When NiPt$_4$Fe$_5$ (Pmmm) is calculated with PBEsol+DMFT, the largest lasting moment of a d shell in the paramagnet is 2.498 μB and the largest instantaneous moment of a d shell is 2.759 μB.